[HSE06 on r²SCAN geometries] amorphous-phase InGaZnO4, O atom (bonded to 1 In, 1 Ga and 1 Zn; 2.74 Å from the defect) at an O vacancy holding one H (charge -1; as H on metal; the missing O was bonded to 1 In, 1 Ga and 1 Zn; nearest metals In at 1.9 Å, Ga at 2.1 Å, Zn at 2.1 Å, Ga at 2.8 Å and Ga at 3.2 Å) (remark: such values missed their lab check; a learned potential made the glass; it may ionize in a larger cell; metals trap two of the electrons, and in HSE06 such forms are almost never as stable as charge +1): ¹⁷O C_Q = 4.59 MHz
[HSE06 on r²SCAN geometries] amorphous InZnO_x (In/Zn = 5/1), O atom (bonded to 3 In and 1 Zn at 1.96 to 2.42 Å), non-defective cell, melt-quench realization 1 (remark: such values missed their lab check; a learned potential made the glass): ¹⁷O C_Q = 3.24 MHz
[LAK on r²SCAN geometries] amorphous In-Ga-Zn-O (In:Ga:Zn = 1:4:1), O atom (bonded to 2 Ga and 1 Zn; 3.07 Å from the defect) at an O vacancy holding one H (charge -1; as H on metal; the missing O was bonded to 3 Ga; nearest metals Ga at 1.8 Å, Ga at 2.2 Å, Ga at 2.4 Å, Ga at 2.8 Å and Zn at 3.2 Å) (remark: such values missed their lab check; a learned potential made the glass; it may ionize in a larger cell; metals trap two of the electrons, and in HSE06 such forms are almost never as stable as charge +1): ¹⁷O C_Q = 4.68 MHz
[r2SCAN] amorphous Ga-Zn oxide (Ga:Zn = 1:1), O atom (bonded to 1 Ga and 3 Zn; 3.46 Å from the defect) at interstitial H (charge -1; as a hydroxyl; nearest metals Ga at 2.5 Å, Ga at 2.5 Å, Zn at 2.5 Å, Zn at 2.6 Å and Zn at 2.8 Å) (remark: such values missed their lab check; a learned potential made the glass; metals trap two of the electrons, and in HSE06 such forms are almost never as stable as charge +1): ¹⁷O C_Q = 2.64 MHz, EFG asymmetry parameter η = 0.57